First-principles data

Within PBEsol, a neutral Ni vacancy (11-fold site) in HfNi6Si4 [P-6m2] (33-atom cell) (remark: doubtful: the average over energy may be far from the value at the Fermi level itself, and can even change the other way) is found to have a DOS near EF (about ±0.4 eV) of 0.489 states/eV per atom.
Within PBEsol, Mn4Rh3AuSb4 [P-43m] is found to have a DOS near EF (about ±0.4 eV) of 0.476 states/eV per atom, a spin polarization near EF of 34.41 %, a maximum site-projected spin moment of 3.590 μB, a MAE per atom (> 0 for easy axis) of 0.000 meV per atom, a uniaxial magnetocrystalline anisotropy constant Ku (positive for easy axis) of 0.000 MJ/m³ and an element-resolved orbital moment for the most magnetic element of 0.029 μB.
Within HSE06, a neutral vanadium vacancy (Vac_V) in Ta2V3W [R-3m] (24-atom simulation cell) is found to have a DOS near EF (about ±0.4 eV) of 0.484 states/eV per atom.
The (0001) surface of Li2NiO2 [P-3m1] (4.9 Å film) was studied in LDA+U+SOC (remark: doubtful: it includes the strain energy of another functional's geometry), where its surface energy σ equals 0.57 J/m^2.